Simulation summary

cubic AgMg4Pt3Sb4 (space group #215) | PET-OMAD-S (machine-learned potential) | bulk modulus 84 GPa
scheelite LuNbO4 | WC | calculated smallest direct gap 3.851 eV